DFT results

Calculations on cubic AlO4V (space group F-43m) (at 4.5 GPa) with HSE06 yield a calculated VBM–CBM gap of 5.19 eV. With WC, we obtain for dolomite-type BaB2TiO6 (space group R-3) a calculated VBM–CBM gap of 2.50 eV. Calculations on trigonal AlGaInN3 (space group P3m1) (-2% isotropic strain within the (11-20) plane) with HSE06 yield a calculated VBM–CBM gap of 2.04 eV. Calculations on orthorhombic GeSi (space group Amm2) (+4.5% [100]/[001] shear strain) with GFN1-xTB (tight binding) (remark: doubtful: the gap is so narrow that the bands may be crossed or inverted) yield a calculated VBM–CBM gap of 0.08 eV. As measured, Si0.5Ge0.5 (alloy, amorphous) has an optical gap of 1.43 eV (film, hydrogenated a-Si,Ge:H, about 50 at.% Ge, magnetron sputtered, Tauc plot).